DFT-r2SCAN run on MnRh₅ [#65] finished: E_f = -0.14 eV per atom
r2SCAN+rVV10 run on Y₈SbP₃Te₄ [#166] finished: E_f = -1.73 eV per atom
r2SCAN+rVV10 run on Hg4GeS6 [Cc] finished: E_f = -0.27 eV per atom
DFT-r2SCAN run on La₂Pt₃AlGe₄ [#115] finished: E_f = -0.97 eV per atom
DFT-r2SCAN run on YbAuSn [#44] finished: E_f = -0.82 eV per atom
DFT-r2SCAN run on Y2HfGe2 [P4/mbm] finished: E_f = -0.81 eV per atom
DFT-r2SCAN run on Rh₅Pt [#38] finished: E_f = 0.05 eV per atom
DFT-r2SCAN run on Pr₂Pd₂O₅ [#84] finished: E_f = -2.32 eV per atom
r2SCAN+U+rVV10 run on Sr₂CrCl₆ [#14] finished: E_f = -2.35 eV per atom
DFT-r2SCAN run on LaMgNiSn2 [P4/nmm] finished: E_f = -0.63 eV per atom
DFT-r2SCAN run on SrMg₄Pd [#51] finished: E_f = -0.32 eV per atom
DFT-r2SCAN run on Sc₄RhPt₂ [#166] finished: E_f = -1.14 eV per atom
DFT-r2SCAN run on PtAu5 [Cmmm] finished: E_f = 0.01 eV per atom
DFT-r2SCAN run on Na₂CuPdF₈ [#65] finished: E_f = -2.12 eV per atom
DFT-r2SCAN run on CrRh₄CuGa₂ [#123] finished: E_f = -0.48 eV per atom
DFT-r2SCAN run on Ta₂Cr₄Si₅ [#72] finished: E_f = -0.38 eV per atom
DFT-r2SCAN run on Y₂CoIrZn [#44] finished: E_f = -0.53 eV per atom
DFT-r2SCAN run on PdRhIrO₆ [#163] finished: E_f = -0.69 eV per atom
DFT-r2SCAN run on LiLu₂S₃ [#71] finished: E_f = -2.10 eV per atom
DFT-r2SCAN run on Nb6RuIr5 [C2/m] finished: E_f = -0.51 eV per atom
DFT-r2SCAN run on LaHfTaO₆ [#163] finished: E_f = -3.57 eV per atom
DFT-r2SCAN run on Zr3Ni2Zn3 [P-62m] finished: E_f = -0.36 eV per atom
r2SCAN+rVV10 run on NaPdPSe4 [I4/mcm] finished: E_f = -0.51 eV per atom
r2SCAN+U run on RbMnPaO₅ [#9] finished: E_f = -2.65 eV per atom
DFT-r2SCAN run on Ca2AuSn3 [Fmmm] finished: E_f = -0.56 eV per atom
r2SCAN+U+rVV10 run on francisite-type BiCu₃O₂(SeO₃)₂I finished: E_f = -0.95 eV per atom
r2SCAN+rVV10 run on ZnAu₂GeTe₄ [#121] finished: E_f = -0.09 eV per atom
r2SCAN+U+rVV10 run on In4VCl6 [P4/mnc] finished: E_f = -1.12 eV per atom
r2SCAN+rVV10 run on Tl₂LaHoS₄ [#10] finished: E_f = -1.73 eV per atom
DFT-r2SCAN run on Ca₈Mg₂Rh [#12] finished: E_f = -0.10 eV per atom
r2SCAN+rVV10 run on AgBi2 [C2/m] finished: E_f = 0.13 eV per atom
r2SCAN+rVV10 run on C₁₄H₁₆O₂Pd [#20] finished: E_f = -0.10 eV per atom